Simulation summary

Calculations on BiO8Pt3 (space group P6_3mc) with r²SCAN yield an imaginary part of the dielectric constant due to interband transitions at 3 eV of 3.4 and an imaginary part of the dielectric constant due to interband transitions at 5 eV of 8.7. Calculations on CoInLa2Zn (space group P4/mmm) with r²SCAN yield an imaginary part of the dielectric constant due to interband transitions at 3 eV of 10 and an imaginary part of the dielectric constant due to interband transitions at 5 eV of 6.5. Calculations on ordered LaGe1.5Si0.5 (space group Pmm2) with r²SCAN yield an imaginary part of the dielectric constant due to interband transitions at 3 eV of 13 and an imaginary part of the dielectric constant due to interband transitions at 5 eV of 7.9. With r²SCAN, we obtain for CeF2S2Y (space group P4mm) an imaginary part of the dielectric constant due to interband transitions at 3 eV of 1.1 and an imaginary part of the dielectric constant due to interband transitions at 5 eV of 4.9. With r²SCAN, we obtain for YCuGa2 (space group Cmmm) an imaginary part of the dielectric constant due to interband transitions at 3 eV of 12 and an imaginary part of the dielectric constant due to interband transitions at 5 eV of 8.8. With r²SCAN, we obtain for B2C2Y (space group I4/mcm) an imaginary part of the dielectric constant due to interband transitions at 3 eV of 6.6 and an imaginary part of the dielectric constant due to interband transitions at 5 eV of 4.0. Calculations on AlCrMnNb (space group F-43m) with r²SCAN yield an imaginary part of the dielectric constant due to interband transitions at 3 eV of 26 and an imaginary part of the dielectric constant due to interband transitions at 5 eV of 9.0. Calculations on Fe4YZr (space group F-43m) with r²SCAN yield an imaginary part of the dielectric constant due to interband transitions at 0.5 eV of 38, an imaginary part of the dielectric constant due to interband transitions at 0.75 eV of 44, an imaginary part of the dielectric constant due to interband transitions at 1 eV of 48, an imaginary part of the dielectric constant due to interband transitions at 1.25 eV of 35, an imaginary part of the dielectric constant due to interband transitions at 1.5 eV of 31 and an imaginary part of the dielectric constant due to interband transitions at 2 eV of 26. Calculations on CuAu4Zn2Sn (space group R-3m) with r²SCAN yield an imaginary part of the dielectric constant due to interband transitions at 0.5 eV of 112, an imaginary part of the dielectric constant due to interband transitions at 0.75 eV of 87, an imaginary part of the dielectric constant due to interband transitions at 1 eV of 45, an imaginary part of the dielectric constant due to interband transitions at 1.25 eV of 30, an imaginary part of the dielectric constant due to interband transitions at 1.5 eV of 18 and an imaginary part of the dielectric constant due to interband transitions at 2 eV of 9.6. Calculations on Ba2AuGa7 (space group P4mm) with r²SCAN yield an imaginary part of the dielectric constant due to interband transitions at 3 eV of 15 and an imaginary part of the dielectric constant due to interband transitions at 5 eV of 5.6. With r²SCAN, we obtain for AsRuTa (space group P-6m2) an imaginary part of the dielectric constant due to interband transitions at 3 eV of 30 and an imaginary part of the dielectric constant due to interband transitions at 5 eV of 13. With r²SCAN, we obtain for AuGe (space group P6_3/mmc) an imaginary part of the dielectric constant due to interband transitions at 0.5 eV of 18, an imaginary part of the dielectric constant due to interband transitions at 0.75 eV of 28, an imaginary part of the dielectric constant due to interband transitions at 1 eV of 38, an imaginary part of the dielectric constant due to interband transitions at 1.25 eV of 46, an imaginary part of the dielectric constant due to interband transitions at 1.5 eV of 49 and an imaginary part of the dielectric constant due to interband transitions at 2 eV of 27. Calculations on In2IrNi (space group P4/mmm) with r²SCAN yield an imaginary part of the dielectric constant due to interband transitions at 0.5 eV of 74, an imaginary part of the dielectric constant due to interband transitions at 0.75 eV of 28, an imaginary part of the dielectric constant due to interband transitions at 1 eV of 25, an imaginary part of the dielectric constant due to interband transitions at 1.25 eV of 26, an imaginary part of the dielectric constant due to interband transitions at 1.5 eV of 13 and an imaginary part of the dielectric constant due to interband transitions at 2 eV of 11. With r²SCAN, we obtain for LaRu2Ga2C (space group P4/mmm) an imaginary part of the dielectric constant due to interband transitions at 0.5 eV of 59, an imaginary part of the dielectric constant due to interband transitions at 0.75 eV of 35, an imaginary part of the dielectric constant due to interband transitions at 1 eV of 31, an imaginary part of the dielectric constant due to interband transitions at 1.25 eV of 32, an imaginary part of the dielectric constant due to interband transitions at 1.5 eV of 19 and an imaginary part of the dielectric constant due to interband transitions at 2 eV of 14. With r²SCAN, we obtain for LaNiSn (space group Pnma) an imaginary part of the dielectric constant due to interband transitions at 0.5 eV of 59, an imaginary part of the dielectric constant due to interband transitions at 0.75 eV of 26, an imaginary part of the dielectric constant due to interband transitions at 1 eV of 17, an imaginary part of the dielectric constant due to interband transitions at 1.25 eV of 17, an imaginary part of the dielectric constant due to interband transitions at 1.5 eV of 19 and an imaginary part of the dielectric constant due to interband transitions at 2 eV of 17. With r²SCAN, we obtain for Ag3AuBa4 (space group Pmm2) an imaginary part of the dielectric constant due to interband transitions at 0.5 eV of 27, an imaginary part of the dielectric constant due to interband transitions at 0.75 eV of 25, an imaginary part of the dielectric constant due to interband transitions at 1 eV of 23, an imaginary part of the dielectric constant due to interband transitions at 1.25 eV of 21, an imaginary part of the dielectric constant due to interband transitions at 1.5 eV of 13 and an imaginary part of the dielectric constant due to interband transitions at 2 eV of 7.7.